1. w-AlN, substitutional Zn on the Al site, charge +1, spin 1, about Cs symmetry, nucleus: Al with 4 N at 1.87 to 1.91 Å, 1.91 Å from the atom with the most spin, mean of 3 alike: PBEsol on HSE06 geometries quadrupole coupling constant CQ(²⁷Al) 3.83 MHz, atomic spin population (Voronoi partitioning) 0.002 electrons
2. alpha-Al2O3 in R-3c, substitutional Zn on the Al site complexed with substitutional C on the Al site, charge -1, spin 1/2, about C1 symmetry, nucleus: Al with 6 O at 1.76 to 2.22 Å, 3.21 Å from the atom with the most spin: DD-PBE0 on HSE06 geometries quadrupole coupling constant CQ(²⁷Al) 9.70 MHz, atomic spin population (Voronoi partitioning) 0.006 electrons